When Ba2AgIn2 [C2/m] is calculated with r²SCAN, the N(E) within ~0.4 eV of E_F is 0.533 states/eV per atom.

We ran rev-vdW-DF2 on Ba4As [Pm-3m] and found that its formation enthalpy is -0.5 eV atom⁻¹.

We ran HSE06 on FeZn [P4/mmm] (remark: doubtful: it includes the strain energy of another functional's geometry) and found that its formation enthalpy is 0.0 eV atom⁻¹.

When In_{Ga} (site 1 of 4) in Ga4AlP3As2 [R3m] (1 in 16) is calculated with DD-r2SCANH, the calculated largest gap near E_F is 2.075 eV and the calculated electronic gap between occupied and empty levels is 2.075 eV.

When a (10-10)-oriented surface of BaAg2Al [P63/mmc] (7.9 Å film) is calculated with PBEsol, the work function is 3.3 eV.

We ran optPBE-vdW on a (10-10)-oriented surface of CoPtCu4 [P-3m1] (4.5 Å film) (remark: doubtful: it includes the strain energy of another functional's geometry) and found that its E_surf is 1.7 J/m².

When a sheet of HgPF6Br is calculated with PBEsol (remark: doubtful), the E_vac − E_CBM is 7.4 eV.

We ran EV93 on In2V2O7 [C2/m] and found that its maximum spin magnetic moment on a single atom is 1.009 μ_B.

We ran rVV10 on S_{Se} (q = 0) (site 3 of 3) in Pt3TeS2Se3 [Cm] (27-atom cell) and found that its N(E) within ~0.4 eV of E_F is 0.277 states/eV per atom.

We ran PET-OMAD-S (machine-learned potential) on Br_{S} in TaNb4Se2S2 [C2/m] (1 in 6) and found that its ΔE_sub is 2.1 eV.

We ran r²SCAN on V_{Ga} (q = 0) (site 2 of 4) in Sr3Ga8 [P-1] (44-atom cell, Ga-rich) and found that its formation energy is 2.0 eV.

When Pd2Te3 [R-3m] is calculated with r2SCAN-L, the N(E) within ~0.2 eV of E_F is 0.404 states/eV per atom.

We ran HSE06 on Pd substituting for Rh in SrRhAuGa2 [Cmme] (1 in 6) (remark: doubtful) and found that its ΔE_sub is 0.0 eV.

When ordered Si0.5Ge8.5C [Cm] (middle pair) is calculated with GFN1-xTB (tight binding) (remark: doubtful: it includes the strain energy of another functional's geometry), the E(pair) − E(isolated defects) is -1.116 eV.

When Ni_{Fe} in La2FeIn8 [P4/mmm] (1 in 4) is calculated with r²SCAN (remark: not the ground state), the a is 4.730 Å, the c is 12.43 Å, the average distance from the impurity site to the 8 nearest atoms is 2.751 Å and the change in cell volume per atom is -0.456 %.

We ran DD-RSH-CAM on Ba substituting for Y in YCuO3 [Pnma] (1 in 8) (remark: doubtful) and found that its calculated largest gap near E_F is 0.484 eV.